| compound | symmetry | method | electron mobility at 600 K (AMSET) [cm² V⁻¹ s⁻¹] | n-type PF_max at 600 K calculated with AMSET [μW/(cm K²)] | thermoelectric power from AMSET for 10¹⁹ electrons/cm³ at 600 K [μV K⁻¹] | peak dimensionless figure of merit for electron carriers at 600 K with an assumed phonon thermal conductivity κph | second-best-axis μn at 600 K computed with AMSET [cm² V⁻¹ s⁻¹] | inverse electron lifetime due to polar phonons in the impurity-free crystal at 600 K [per ps] |
|---|---|---|---|---|---|---|---|---|
| AlCuSTe | Cc | AMSET without the carriers' screening of phonons (r2SCAN's bands fitted to HSE06's, with spin-orbit coupling) | 76 | 28.3 | -384 | 1.01 | 72 | 49.4 |